Simulation summary

DFT (PBEsol) run on Sc3In3AlN7 in Cm, +3% biaxial strain in the (001) plane, other dimensions held finished: m_e* = 0.18 mₑ
DFT (PBEsol) run on TiZrO4 in R-3m, at 6 GPa finished: m_e* = 0.88 mₑ
DFT (PBE) run on ZrHfO4 in P-4m2 finished: m_e* = 0.88 mₑ
DFT (LDA) run on YAlO3 in Imma, +2% biaxial strain in the (001) plane, other dimensions held finished: m_e* = 0.79 mₑ
DFT (PBEsol) run on HfSiC2 in R3m (remark: doubtful) finished: m_e* = 0.43 mₑ
DFT (r2SCAN) run on cubic cesium germanium tribromide in No. 221 finished: m_e* = 0.13 mₑ
DFT (r2SCAN) run on NaTaN2 in R-3m, on the lattice of CuTaN2 finished: m_e* = 0.80 mₑ
DFT (PBE) run on Ba3ZrTi2O9 in No. 65 (remark: doubtful: the result may have an error that comes from the set-up or the analysis) finished: m_e* = 0.65 mₑ
DFT (LDA) run on Ga5AlN6 in No. 146, +1% axial strain in the [0001] direction finished: m_e* = 0.20 mₑ
DFT (LDA) run on NaMg4LaAs4 in No. 10 finished: m_e* = 0.36 mₑ
DFT (PBE) run on Y2ScAlN4 in No. 160 (remark: doubtful: the gap is so narrow that the bands may be inverted) finished: m_e* = 0.23 mₑ
DFT (PBE) run on Al6AsP2Sb3 in No. 8, +0.8% axial strain in the [001] direction finished: m_e* = 0.12 mₑ
WC run on Ba2ZrSnO6 in P4/mmm, +1% uniaxial strain along [100], other dimensions held finished: m_e* = 0.29 mₑ
DFT (PBEsol) run on anatase (titania), +1% (110) biaxial strain finished: m_e* = 0.57 mₑ; vs observed: unstrained TiO2 (anatase, I41/amd): electron mass 1 m_e (single crystal)
DFT (PBE) run on Sr2PbHf3O9 in No. 123, under an applied pressure of 4 GPa finished: m_e* = 0.83 mₑ
mBJ run on LuBiAl2O6 in R3, -2.4% biaxial strain in the (0001) plane finished: m_e* = 0.51 mₑ
AM05 run on Sn3In2O6 in I4/mmm finished: m_e* = 0.33 mₑ
WC run on Ag2PbO2 in C2/c, -3% uniaxial strain along [100], other dimensions held finished: m_e* = 0.42 mₑ
DFT (PBEsol) run on TiGeC2 in P3m1 finished: m_e* = 0.65 mₑ
r2SCAN+rVV10 run on La3TaO7 in No. 20 (remark: doubtful) finished: m_e* = 1.34 mₑ
DFT (PBEsol) run on Sr2HfTiO6 in No. 123, +0.5% axial strain in the [100] direction finished: m_e* = 0.63 mₑ
mBJ run on tetragonal yttrium oxychloride, +3% biaxial strain in (001), no Poisson relaxation finished: m_e* = 1.04 mₑ
DFT (PBE) run on Cu2InAlO4 in No. 10, -0.8% (001) biaxial strain finished: m_e* = 0.54 mₑ
DFT (PBEsol) run on InBAl2As4 in No. 6, -2.4% axial strain in the [100] direction (remark: doubtful) finished: m_e* = 0.25 mₑ